Simulation summary

1. reaction of MoCl<sub>5</sub> with HI to form MoCl<sub>4</sub>I and HCl in the gas phase: CCSD(T)//ωB97X-D3(BJ) (remark: the same calculation in ωB97M-V missed its lab check on activation energies; its basis overbinds saddles with such heavy atoms, so the barrier is probably too low) activation enthalpy at 298 K relative to the separated reactants on the doublet surface 18.6 kJ mol⁻¹
2. gas-phase reaction AlHCl2 → AlCl + HCl: r²SCAN+rVV10//PBE0-D3(BJ) (remark: the same calculation in ωB97M-V missed its lab check on main-group barriers) activation enthalpy at 298 K (one step) 272.8 kJ mol⁻¹
3. the gas-phase reaction Si3H8 + NH3 → SiH2(SiH3)(NH2) + SiH4: PBE0-D3(BJ) (remark: not checked against measurements; the barrier from the reactants' complex may be much higher) one-step activation enthalpy at 298 K relative to the separated reactants 138.8 kJ mol⁻¹, entropy of the transition state relative to the separated reactants at 298 K and 1 bar, single step -146 J/(mol K)
4. the gas-phase reaction Sn(iPr)(NMe2)3 + HF → SnF(NMe2)3 + C3H8: CCSD(T)//PBE0-D3(BJ) (remark: not checked against measurements; the barrier from the reactants' complex may be much higher) one-step activation enthalpy at 298 K relative to the separated reactants 98.9 kJ mol⁻¹
5. gas-phase silylation Pt(CH3)3Cp + SiH4 → Pt(SiH3)(CH3)3 + CpH: ωB97M-V//ωB97X-D3(BJ) (remark: not checked against measurements) activation enthalpy ΔH‡ at 298 K for the singlet pathway from isolated reactants 139.9 kJ mol⁻¹
6. gas-phase reaction SnH3Et → SnH4 + C2H4: PBE0-D3(BJ) (remark: not checked against measurements) enthalpy of activation at 298 K (one step) 342.0 kJ mol⁻¹, entropy of activation at 298 K and 1 bar (one step) -6 J/(mol K)
7. gas-phase reaction In(nPr)Cl2 → InHCl2 + propene: CCSD(T)//PBE0-D3(BJ) (remark: not checked against measurements) enthalpy of activation at 298 K (one step) 192.4 kJ mol⁻¹
8. WOCl<sub>4</sub> + CH<sub>3</sub>OH → W(CH<sub>3</sub>O)(OH)Cl<sub>4</sub> (addition, gas phase): CCSD(T)//ωB97X-D3(BJ) (ωB97X-V for some structures) (remark: not checked against measurements; its basis overbinds saddles with such heavy atoms, so the barrier is probably too low) activation enthalpy ΔH‡ at 298 K for the singlet pathway from isolated reactants 67.1 kJ mol⁻¹